Calculated properties

Compound	Space group	Case	Theory	Remark	Result
LuCuZnAs2	P3m1	(11-20) surface, 4.0 Å film	SevenNet-0 (machine-learned potential)	-	surface energy 0.7 J/m2
intermetallic TaSn$_2$(0001) surface	P6$_4$22, hexagonal	9.8 Å film	HSEsol+SOC	doubtful: it includes the strain energy of another functional's geometry	surface energy 1.5 J/m2
Cs2MgMnF6	P4/mmm	-	PBEsol+DMFT	-	largest lasting moment of a d shell in the paramagnet 4.925 μB; largest instantaneous moment of a d shell 4.933 μB
intermetallic V$_2$MnCo$_9$	P4/mmm, tetragonal	-	MACE-MPA-0 (machine-learned potential)	-	bulk modulus 185 GPa
Heusler MnCo$_2$Si	Fm-3m, cubic	Sb$_{\mathrm{Si}}$ center, 1 in 8	DFT-PBEsol	-	density of states within about 0.4 eV of the Fermi level 0.403 states/eV per atom; spin polarisation near the Fermi level 46.22 %; net spin moment of the cell 41 μB; largest spin moment on one atom 3.025 μB
BaFeRhAs2	I-4m2	(100) surface, 7.9 Å film	HSE12	-	calculated band gap 0.0 eV
Sb$_2$SeTe$_2$	P-1, triclinic	two-dimensional structure, 2 layers	rVV10	-	cleavage energy 0.4 J/m2
hafnium chromium nitride (Hf$_2$CrN$_3$)	Immm, orthorhombic	-	DFT-PBEsol	-	longitudinal speed of sound in a polycrystal 6.257 km/s; transverse speed of sound in a polycrystal 3.552 km/s; elastic Debye temperature 535.3 K
intermetallic Sr$_2$Au$_3$CuGa$_4$	C222, orthorhombic	neutral Cu$_{\mathrm{i}}$ center, 30-atom cell	AM05	-	density of states within about 0.4 eV of the Fermi level 0.404 states/eV per atom
titanium tungsten molybdenum telluride (Ti$_2$WMoTe$_8$)	P-6m2, hexagonal	Cr$_{\mathrm{W}}$ center, 1 in 4	rVV10	-	density of states within about 0.4 eV of the Fermi level 0.452 states/eV per atom; spin polarisation near the Fermi level -2.08 %; net spin moment of the cell 0.172 μB; largest spin moment on one atom 1.355 μB
Cd₄SeTeS₂	Amm2	-	DFT-PBEsol	-	calculated band gap 0.3 eV
MgMnBi2S4Br2	C2/m	neutral Br-on-S antisite (3-fold site), 30-atom cell, from the pure elements	r2SCAN+rVV10	not the ground state; doubtful: it includes the strain energy of another functional's geometry	defect formation energy 0.7 eV
lanthanum aluminum germanide (La$_2$Al$_2$Ge)	Cmcm, orthorhombic	neutral V$_{\mathrm{Al}}$ center (next to 1 Al and 2 Ge), 30-atom cell, from the pure elements	DFT-PBEsol	-	defect formation energy 1.7 eV
intermetallic AgCu	Cmmm, orthorhombic	-	hybrid DFT (HSE06)	-	calculated band gap 0.0 eV
hexagonal YGaO$_3$	P6$_3$cm, hexagonal	Be$_{\mathrm{Ga}}$ center, 1 in 6	DFT (r2SCAN)	-	lattice constant a 6.163 Å; lattice constant c 11.24 Å; mean distance from the doped site to its 5 nearest neighbours 2.105 Å; change in volume per atom 0.438 %
Y$_4$Sb$_2$PBi	P4/mmm, tetragonal	-	PET-OMat-S (machine-learned potential)	-	energy of formation -1.1 eV/atom